{"formula": "N-terminated ε-TaN(10-11) surface with one N atom 2.4 Å below it replaced by Ta", "case": "tantalum relaxes away from the ideal site", "xc": "rev-vdW-DF2", "remark": "metastable, as a structure with a displaced host atom lies over 1 eV lower", "height of the tantalum atom over the uppermost atoms of the pristine surface [angstrom]": -1.11, "off-site displacement of Ta [angstrom]": 1.35, "minimum Ta–N interatomic distance [angstrom]": 2.14, "d(Ta–nearest Ta) [angstrom]": 2.43, "QTAIM charge of Ta [e]": 0.65, "maximum host-atom displacement [angstrom]": 1.18}